DFT results

Within PET-OMat-S (machine-learned potential), CdZn2S2Se in I-4m2 (at 2 GPa) is found to have an orientation-averaged phonon thermal conductivity at 300 K of 12.46 W m⁻¹ K⁻¹, a κph(300 K) perpendicular to the c axis of 13.54 W m⁻¹ K⁻¹ and a direction-averaged lattice contribution to the thermal conductivity at 300 K with every element isotopically pure of 13.00 W m⁻¹ K⁻¹.